formula & symmetry & system & functional & remark & result \\
\hline
Ge8S3Se3Te2 & Cm & - & LDA & doubtful & m$_{h}$* (harmonic average over directions) 2.063 m₀ \\
Fe6Pt5Ni & Immm & - & EAM (force field) & - & B$_{0}$ 194 GPa \\
CaAu$_{2}$Al(11$\bar{2}$0) surface & R$\bar{3}$m & 8.9 Å thick & HSE06 & doubtful: it includes the strain energy of another functional's geometry & surface energy per unit area 1.00 J/m^2 \\
TiMnRhGe & F$\bar{4}$3m & - & r²SCAN & - & formation energy -0.54 eV atom⁻¹ \\